DFT results

At the DFT-PBEsol level, triclinic AgAuPd$_3$Sn in P1, No. 1 (remark: doubtful) shows an energy of mixing ΔE$_{mix}$ (reference states: Ag$_4$AuSn and Pd$_4$AuSn, both in space group C2) of -24.66 meV per atom.